Computed values

Compound; System; Functional; Remark; Result
transition-state structure for F diffusing into Al3Sc(111) (Al/Sc termination); between the most stable absorbed states of F at depths ≤ 2.15 Å and 2.15–4.3 Å, at 1.1 atoms/nm²; rev-vdW-DF2; -; "height of F above the clean surface's top atoms -2.69 Å; distance from F to the nearest Al 1.89 Å; distance from F to the nearest Sc 2.20 Å; Bader charge of F -1.08 e"
F replacing one Si atom at a depth of 3.1 Å in Ni-terminated δ-Ni2Si(100); b < a < c setting; rev-vdW-DF2; -; "height of F above the clean surface's top atoms -3.15 Å; displacement of F from the lattice site 0.12 Å; distance from F to the nearest Ni 2.22 Å; Bader charge of F -0.73 e; largest displacement of a host atom 0.19 Å"
F in place of one Si atom 1.5 Å below the Si-terminated CoSi2(111) surface; -; rev-vdW-DF2; metastable, as the impurity lies over 1 eV lower away from the site; "height of F above the clean surface's top atoms -1.46 Å; displacement of F from the lattice site 0.44 Å; distance from F to the nearest Co 2.15 Å; distance from F to the nearest Si 2.46 Å; Bader charge of F -0.72 e; largest displacement of a host atom 0.19 Å"
F in place of one Si atom in the top plane of the Si-terminated hexagonal MoSi2(10-11) surface; structural relaxation displaces fluorine from the site; rev-vdW-DF2; metastable, as the impurity lies lower away from the site; "height of F above the clean surface's top atoms 0.51 Å; displacement of F from the lattice site 1.57 Å; distance from F to the nearest Mo 1.96 Å; Bader charge of F -0.67 e; largest displacement of a host atom 0.14 Å"
atomic fluorine on Ir(111); F adlayer at 5.2 at./nm² (3 at./cell), energetically preferred site of the most weakly held atom, rest of the layer still on the surface; rev-vdW-DF2; metastable, as a structure with another adatom moved lies lower; "height of F above the clean surface's top atoms 1.98 Å; distance from F to the nearest Ir 1.94 Å; distance from F to the nearest other F of the layer 2.84 Å; Bader charge of F -0.49 e"
saddle-point configuration for an inward F hop at the Si-terminated TaSi2(10-12) surface; between the most stable absorbed states of F at depths ≤ 2.15 Å and 2.15–4.3 Å, at 1.0 atoms/nm²; rev-vdW-DF2; the saddle leads to a state with a displaced host atom; "height of F above the clean surface's top atoms -3.12 Å; distance from F to the nearest Si 1.79 Å; distance from F to the nearest Ta 2.06 Å; Bader charge of F -0.95 e"
single fluorine atom substituted into the palladium lattice 1.9 Å beneath the (100) face; -; rev-vdW-DF2; metastable, as the impurity lies over 1 eV lower away from the site; "height of F above the clean surface's top atoms -2.23 Å; displacement of F from the lattice site 0.30 Å; distance from F to the nearest Pd 2.56 Å; Bader charge of F -0.66 e; largest displacement of a host atom 0.08 Å"
F in place of one Ni atom in the top plane of the ferromagnetic Ni(111) surface; structural relaxation displaces fluorine from the site; rev-vdW-DF2; -; "height of F above the clean surface's top atoms 1.38 Å; displacement of F from the lattice site 2.10 Å; distance from F to the nearest Ni 1.92 Å; Bader charge of F -0.64 e; change in the slab's magnetic moment -0.2 μB; largest displacement of a host atom 0.07 Å"